First-principles data

Calculations on Ni7O8 (Fm-3m) with r2SCANh yield a maximum local magnetic moment of 1.66 Bohr magnetons, a volume magnetization μ_0M of 0.00 T and a FM stabilisation energy against the most favourable competing order of -117 meV per magnetic atom. With Boltzmann equation in r2SCAN, we obtain for Ga2ZnGeN4 (No. 121) (temperature: 300, grain: 1) a κ_l,avg (300 K, phonon BTE, r2SCAN) of 88.59 W/mK, a smallest eigenvalue of the κ_L tensor at 300 K (r2SCAN-BTE) of 86.92 W/mK, a max-to-min anisotropy ratio of the phonon thermal conductivity at 300 K from r²SCAN BTE calculations of 1.06, a mean relative phonon linewidth at 300 K (BTE, r2SCAN) of 0.39 %, a ratio of coherence conductivity κ_c to total lattice thermal conductivity κ_L at 300 K (BTE with the r2SCAN functional) of 0.20 % and a κ_l,avg at T = 300 K and grain size d = 1 nm from r²SCAN Boltzmann transport calculations of 1.51 W/mK. With HSE06, we obtain for SnGa2CdP4 (No. 111) a calculated band gap of 1.23 eV. With r2SCAN+rVV10, we obtain for Sc2SiSe (No. 141) a volume per atom of 20.3 Å^3/atom. With r2SCAN+rVV10, we obtain for PdBa3O4 (No. 139) a heat of formation of -2.32 eV atom⁻¹. Calculations on BN (Imm2) with r²SCAN yield a mass per unit volume of 1.94 g/cm³, a decomposition energy ΔE_d (compound minus competing phases) of 123 meV/atom and a cohesive energy of 6.75 eV atom⁻¹. In the lab, BN (hexagonal B12) shows a density of 2.25 g/cm³ (X-ray density). In the lab, BN (phase not stated) shows a cohesive energy of 6.732 eV per atom (heats of formation). With r2SCAN+rVV10, we obtain for ZnPbO2 (No. 62) a r2SCAN BTE mean free path Λ_50 at 50% thermal conductivity accumulation at 300 K of 15.8 nm and a 4-phonon to total scattering rate ratio for heat-carrying modes (phonon BTE, r2SCAN, 300 K) of 14.3 %. Calculations on Zn3Ge2As4P2H4 (No. 122) with r2SCANh yield a clamped-ion dielectric permittivity ε(∞) of 8.23, a frequency of the lowest Γ-point optical mode of 40 cm-1 and a top of the phonon spectrum at Γ with the LO–TO correction applied of 2271 cm-1. Calculations on Zn3Rb2Te4 (No. 72) (gap: HSE06, wavelength: 248, period: 100, width: 30, height: 150) with an index that was given by hand (remark: a lower bound, with an index that was given by hand) yield an extinction ratio of the wire-grid polariser at a wavelength of 248 nm of 66.1 dB. With r²SCAN, we obtain for WLi2N2 (No. 160) a magnetization M of 0.00 μB/atom. With r²SCAN, we obtain for a (100) slab of PtFe3 (No. 71) an E_vac − E_F of 4.16 eV. Calculations on Sn2Au2MgLu (No. 115) with r²SCAN yield a volume per atom of 23.3 Å^3/atom.